Simulation summary

Task: estimate the DFT-PBEsol result for CaYCu4Si4 (P4/mmm) (face: (1 0 3)).
Answer: surface energy of the lowest termination of (103) 1.31 J/m²